First-principles data

DFT-r2SCAN predicts that F on O's site next to Y on Hf's site in monoclinic HfO2 in P21/c (charge 0, on the O site with 3 Hf at 2.04 to 2.14 Å) has a Bader charge on a single O atom at 5.0 Å from the defect centre of -1.34 e.
r2SCAN on r2SCAN+rVV10 geometries gives an O atom (in CHO2; bonded to C, and to La of the surface; accepting an H bond from O) of reacted HCOOH (split into CHO2 (on La) and H (on O)) on bare hexagonal La2O3(0001) (coverage 0.83 per nm²) (remark: other products may be lower; a little less sure, as it converged slowly) a Bader charge of O with the core hole (hole charge included) of -0.72 e and an increase in the adsorbate's Bader electron population with the core hole (an overestimate of the charge transfer) of 0.16.
r2SCAN on r2SCAN+rVV10 geometries predicts that an O atom (in a molecule with no bond to the surface; bonded to C; accepting an H bond from O) of intact adsorbed EtCOOH on α-cristobalite SiO₂(101) surface with 2.4 OSi(CH3)3 and 2.4 OH groups per nm² (adsorption density 0.61 nm⁻²) (remark: one of several forms of this termination; at best metastable, as a reacted form is lower) has a Bader atomic charge q(O) in the electronic ground state of -1.23 e, a Bader charge of O with the core hole (hole charge included) of -0.70 e and an increase in the adsorbate's Bader electron population with the core hole (an overestimate of the charge transfer) of 0.10.
DFT-r2SCAN gives a pair made of a Zr vacancy and a Cl-for-O substitution in monoclinic zirconium(IV) oxide (q = -1, 3-fold coordinated O site, host O–Zr bond lengths 2.05–2.16 Å) a mean net Bader charge of 2 oxygen atoms located 3.2 Å from the center of the defect (algebraically lower of 2 site types there) of -1.38 e, a q_Bader(O) at 3.2 Å from the defect centre (mean of 2 atoms, higher-valued of 2 distinct sets there) of -1.30 e, a Bader charge on a single O atom at 3.3 Å from the defect centre of -1.31 e, a Bader charge on a single O atom at 3.4 Å from the defect centre of -1.30 e, a Bader charge on a single O atom at 3.5 Å from the defect centre of -1.30 e and a Bader charge on a single Zr atom at 4.0 Å from the defect centre of 2.64 e.
DFT-r2SCAN predicts that a pair made of an Y-for-Hf substitution and a N-for-O substitution in hafnium zirconate in Pc, No. 7 (polar orthorhombic, layer-by-layer Hf/Zr ordering on (001), defect charge 0, O site (nearest neighbors: 2 Zr at 2.04–2.16 Å, 1 Hf at 2.13 Å)) has a mean QTAIM charge q(O) of 2 atoms 2.3 Å from the centre of the defect of -1.33 e, a Bader charge on a single O atom at 2.4 Å from the defect centre of -0.94 e, a Bader charge on a single O atom at 2.5 Å from the defect centre of -1.33 e, a Bader charge on a single O atom at 2.6 Å from the defect centre of -1.35 e, a Bader charge on a single Zr atom at 2.6 Å from the defect centre of 2.59 e and a Bader charge on a single O atom at 2.7 Å from the defect centre of -1.34 e.